Simulation summary

1. VTaTi$_{2}$ZrN$_{5}$ (Imm2, no. 44): r2SCAN net spin moment 0.17 μB per atom
2. Cr$_{3}$Li$_{2}$SO$_{8}$ (R-3m, no. 166): PET-OMat-S (machine-learned potential) average volume per atom 10.4 Å3/atom
3. SnFeBa$_{2}$O$_{6}$ (P4/mmm, no. 123): MACE-MPA-0 (machine-learned potential) polycrystalline shear modulus in the Voigt-Reuss-Hill approximation 68.71 GPa, E$_{Hill}$ 172.9 GPa, elastic stiffness coefficient c$_{11}$ 212.7 GPa, elastic stiffness coefficient c$_{12}$ 76.02 GPa, elastic stiffness coefficient c$_{13}$ 74.30 GPa, elastic stiffness coefficient c$_{33}$ 198.7 GPa
4. Ga$_{3}$InSb$_{4}$ (Amm2, no. 38): PBEsol heat of formation -0.09 eV per atom
5. HfTi$_{2}$CN$_{2}$ (Immm, no. 71): PBEsol electronic density of states near the Fermi level (within about 0.2 eV) 0.326 states/eV per atom
6. L12 Ni3Pt (Pm-3m): rVV10 net spin moment 0.62 μB per atom [experiment: saturation moment per atom 0.415 μB (Cu3Au type, 0 K, ordered state)]
7. TiNbO4 (P-4m2), at 7.5 GPa: PBE lattice parameter a 3.450 Å, c-axis lattice parameter 5.074 Å, density 5.629 g/cm³, average distance from each atom to its closest neighbor 1.963 Å, shortest O–X distance (X in the first shell) 1.962 Å, d$_{max}$ from O to its first coordination shell 1.964 Å
8. copper manganese arsenide (MnCuAs) (Pmm2, no. 25): MACE-MPA-0 (machine-learned potential) average volume per atom 14.7 Å3/atom
9. TaNbMo2Ni12 (Pmm2): PBEsol (remark: doubtful: it includes the strain energy of another functional's geometry) heat of formation -0.24 eV per atom
10. Li2AgSb (Cmcm), +1.6% biaxial strain in the (001) plane: HSE06@PBE calculated bandgap energy 0.66 eV
11. tantalum ditelluride (TaTe$_{2}$), free-standing 2D crystal: BLYP lowest ω$_{opt}$(Γ) (< 0 if imaginary) 100.4 cm⁻¹
12. Cd$_{2}$Mn$_{6}$CN (P4/mmm, no. 123): PBE (remark: doubtful) heat of formation -0.02 eV per atom
13. Ge$_{2}$Sn$_{2}$S$_{2}$TeSe (Pmm2, no. 25): LAK (remark: doubtful: the gap is so narrow that the bands may be crossed or inverted) calculated smallest valence-to-conduction band gap at the same k-point 0.069 eV
14. SnMgO$_{2}$ (P3m1, no. 156): PBEsol density 4.788 g/cm³, average distance from each atom to its closest neighbor 2.055 Å, lattice parameter a 3.322 Å, c-axis lattice parameter 6.349 Å, mean distance d$_{avg}$ of the 4 nearest atoms from the Sn site 2.354 Å
15. CrNbW$_{2}$N$_{4}$ (P3m1, no. 156), +2% biaxial strain parallel to (0001): PBEsol average volume per atom 9.9 Å3/atom
16. SnGeO4 (P2/c), -2% biaxial strain in the (001) plane: WC electron effective mass 0.17 mₑ